DFT results

* p(2×2)-reconstructed clean Si(100) with buckled dimers, one impact of a neutral 25 eV C atom, normally incident on a substrate at 0 K, aimed 0.1 Å off the outermost silicon atom, along a line 0.10 Å from top-layer silicon and 1.82 Å from silicon 1.4 Å beneath the top: RPBE on r2SCAN geometries (remark: not checked against measurements; not converged with the k-mesh; one trajectory, not a mean) lasting change in total energy on going from the undisturbed target and free incident particle to the relaxed target plus any departed particles at rest 4.54 eV